Compound  Space group  Functional  Bulk modulus [GPa]
Ti3Nb2Au3C4  P63/mmc  DFT (PBEsol)  215
AuO2 (gold dioxide)  P42/mnm  r2SCAN+rVV10  198
Ca3GeSe2S2  Cm  r2SCAN+rVV10  50
β-trilithium tantalate  C2/c  DFT (r2SCAN)  102
Fr3SbTe3  Pnma  r2SCAN+D4  9
Hf3BO  Pnma  DFT (r2SCAN)  189
Li6Sr2HgO6  R-3  DFT (PBEsol)  81
LaY3Hf2Ta2N10  Pm  DFT (PBEsol)  187
Co3PdTe4  P-42m  r2SCAN+rVV10  35
Mg3Mn(BF4)8  P2/m  r2SCAN+rVV10  19
sulvanite copper niobium sulfide  P-43m  r2SCAN+rVV10  46
Mg12AlB17O39  I-4  DFT (r2SCAN)  171